Simulation summary

| Compound | Case | Method | Remark | Result |
|---|---|---|---|---|
| a-Al2O3 (7.2 OH/nm²) | inhibitor layer of CF3COOH (bound by CF3COOH + OH* → C2O2F3* + H2O), slab cell with a surface area of 1.11 nm² | HSE06-D3(BJ)//r²SCAN+rVV10 | r2SCAN+rVV10 missed its lab check on layers' densities and losses; one patch of a glass that a learned potential made; the slab has a lower form | saturation coverage θ_sat (filled until no sites remain or further molecules gain over 0.9 eV less than the first) 3.6 molecules per nm² |
| Mo(110) (clean surface) | inhibitor layer of (dimethylamino)dimethyl(octyl)silane (bound by SiMe2(nOct)(NMe2) → SiC12H28N* + ½ H2), slab cell with a surface area of 1.54 nm² | RPBE//r²SCAN+rVV10 | r2SCAN+rVV10 missed its lab check on layers' densities and losses | saturation coverage θ_sat (filled until no sites remain or further molecules gain over 1.7 eV less than the first) 2.0 molecules per nm² |
| model Ru native oxide: disordered RuO2 overlayer on Ru(0001), 3.8 OH per nm² | inhibitor layer of acetylacetone (enol) (bound by Hacac + OH* → C5H7O2* + H2O), slab cell with a surface area of 1.57 nm² | RPBE//r²SCAN+rVV10 | r2SCAN+rVV10 missed its lab check on layers' densities and losses; its electronic state is in doubt; one patch of a glass that a learned potential made; sensitive to the site | saturation coverage θ_sat (filled until no sites remain or further molecules gain over 1.2 eV less than the first) 2.5 molecules per nm² |
| a-TiO2 (4.1 OH/nm²) | inhibitor layer of 3-hexyne (bound by hexyne + H* → C6H11*), slab cell with a surface area of 1.46 nm² | ωB97M-V//r²SCAN+rVV10 | r2SCAN+rVV10 missed its lab check on layers' densities and losses; one patch of a glass that a learned potential made; sensitive to the site | saturation coverage θ_sat (filled until no sites remain or further molecules gain over 0.7 eV less than the first) 3.4 molecules per nm² |
| Cu(111) (clean surface) | inhibitor layer of methanethiol (bound by MeSH → CH3S* + ½ H2), slab cell with a surface area of 1.48 nm² | RPBE//r²SCAN+rVV10 | r2SCAN+rVV10 missed its lab check on layers' densities and losses | saturation coverage θ_sat (filled until no sites remain or further molecules gain over 0.9 eV less than the first) 6.1 molecules per nm² |
| bare TiN(100) | inhibitor layer of methanesulfonic acid (bound by MeSO3H → CH3SO3* + ½ H2), 1.78 nm² cell | rev-vdW-DF2//r²SCAN+rVV10 | r2SCAN+rVV10 missed its lab check on layers' densities and losses | saturation coverage θ_sat (filled until no sites remain or further molecules gain over 2.0 eV less than the first) 5.6 molecules per nm² |
| amorphous MoO3 with 4.1 OH per nm² (a model of molybdenum's native oxide) | inhibitor layer of butylphosphonic acid (bound by BuPO3H2 + OH* → PC4H10O3* + H2O), 1.46 nm² cell | r²SCAN+rVV10 | this method missed its lab check on layers' densities and losses; one patch of a glass that a learned potential made; sensitive to the site; some protons have moved | saturation coverage θ_sat (filled until no sites remain or further molecules gain over 0.5 eV less than the first) 3.4 molecules per nm² |
| amorphous Ta2O5 with 4.7 OH per nm² | inhibitor layer of 3-hexyne (bound by hexyne + H* → C6H11*), 1.27 nm² cell | HSE06-D3(BJ)//r²SCAN+rVV10 | r2SCAN+rVV10 missed its lab check on layers' densities and losses; one patch of a glass that a learned potential made; the slab has a lower form; this layer may not form | saturation coverage θ_sat (filled until no sites remain or further molecules gain over 0.6 eV less than the first) 3.1 molecules per nm² |
| a-SiO2 (4.1 OH/nm²) | inhibitor layer of phenylphosphonic acid (bound by PhPO3H2 + OH* → PC6H6O3* + H2O), slab cell with a surface area of 1.45 nm² | r²SCAN+rVV10 | this method missed its lab check on layers' densities and losses; one patch of a glass that a learned potential made; the slab has a lower form | saturation coverage θ_sat (filled until no sites remain or further molecules gain over 0.8 eV less than the first) 3.4 molecules per nm² |
| W(110) (clean surface) | inhibitor layer of aniline (bound by aniline → C6H6N* + ½ H2), slab cell with a surface area of 1.48 nm² | RPBE//r²SCAN+rVV10 | r2SCAN+rVV10 missed its lab check on layers' densities and losses; the full layer's count is a toss-up | saturation coverage θ_sat (filled until no sites remain or further molecules gain over 2.0 eV less than the first) 2.7 molecules per nm² |
| amorphous Si3N4 with surface densities of 4.3 NH2 and 4.3 NH per nm² | inhibitor layer of trichloro(propyl)silane (bound by Si(nPr)Cl3 + H* → SiC3H7Cl2* + HCl), slab cell with a surface area of 1.16 nm² | optB88-vdW//r²SCAN+rVV10 | r2SCAN+rVV10 missed its lab check on layers' densities and losses; one patch of a glass that a learned potential made; sensitive to the site; the slab has a lower form | saturation coverage θ_sat (filled until no sites remain or further molecules gain over 0.8 eV less than the first) 2.6 molecules per nm² |
| Si(100)-(2×1) with two H per dimer, one on each dimer atom | inhibitor layer of butanal (bound by butanal + H* → C4H9O*), slab cell with a surface area of 1.18 nm² | ωB97M-V//r²SCAN+rVV10 | r2SCAN+rVV10 missed its lab check on layers' densities and losses; this layer may not form | saturation coverage θ_sat (filled until no sites remain or further molecules gain over 0.5 eV less than the first) 6.8 molecules per nm² |
| amorphous WO3 with 4.1 × 10¹⁴ OH/cm² (model of W native oxide) | inhibitor layer of acetylacetone (enol) (bound by Hacac → C5H7O2* + H*), slab cell with a surface area of 1.46 nm² | HSE06-D3(BJ)//r²SCAN+rVV10 | r2SCAN+rVV10 missed its lab check on layers' densities and losses; one more molecule would fit; one patch of a glass that a learned potential made; this layer may not form | saturation coverage θ_sat (filled until no sites remain or further molecules gain over 0.5 eV less than the first) 0.7 molecules per nm² |
| amorphous Si2N2O functionalized with NH2 at 1.7/nm², OH at 3.4/nm² and NH at 3.4/nm² | inhibitor layer of butanethiol (bound by BuSH + NH2* → C4H9S* + NH3), slab cell with a surface area of 1.18 nm² | ωB97M-V//r²SCAN+rVV10 | r2SCAN+rVV10 missed its lab check on layers' densities and losses; another form might fill its gaps; one patch of a glass that a learned potential made; the slab has a lower form; this layer may not form | saturation coverage θ_sat (filled until no sites remain or further molecules gain over 0.6 eV less than the first) 1.7 molecules per nm² |
| bare Ru(0001) | inhibitor layer of trichloro(propyl)silane (bound by Si(nPr)Cl3 → SiC3H7Cl* + 2 Cl*), 1.57 nm² cell | optB88-vdW//r²SCAN+rVV10 | r2SCAN+rVV10 missed its lab check on layers' densities and losses; the first product reacted further | saturation coverage θ_sat (filled until no sites remain or further molecules gain over 1.0 eV less than the first) 1.9 molecules per nm² |
| wurtzite CoO(0001) with 5.7 bridging OH per nm² (a model of native cobalt oxide) | inhibitor layer of aniline (bound by aniline + OH* → C6H6N* + H2O), slab cell with a surface area of 1.40 nm² | optB88-vdW//r²SCAN+rVV10 | r2SCAN+rVV10 missed its lab check on layers' densities and losses; this method nearly closes the oxide's gap | saturation coverage θ_sat (filled until no sites remain or further molecules gain over 0.5 eV less than the first) 4.3 molecules per nm² |